1. silicon (100) surface in the 2×1 reconstruction with one fluorine atom bonded to each dimer atom, surface Si atom (bonded to 3 Si, and to F of the adsorbate; 2.8 Å below the adsorbate-free surface's top heavy atom) beside reacted ClF3 (split into Cl (on Si) and 3 × F (on Si)), coverage = 0.85/nm2: PBEsol ΔSCF on r2SCAN+rVV10 geometries (remark: other products may be lower) core-level Si 2p3/2 binding energy (from the vacuum level of the adsorbate-free surface, calibrated to one measured line) 106.57 eV, core-level Si 2p3/2 binding-energy shift (relative to the substrate's own line) 0.93 eV
2. Bi3SbTe6 in R-3m, I_Te, ordered alloy, Wyckoff position 3a, coordinated by 6 Bi at an average distance of 3.26 Å, chemical potentials referenced to the elemental phases: hybrid DFT (HSE06) (remark: not checked against measurements) formation energy with Fermi level in mid gap -0.08 eV, most stable charge with Fermi level in mid gap 1 e, formation energy with Fermi level at valence band top (charge +1) -0.44 eV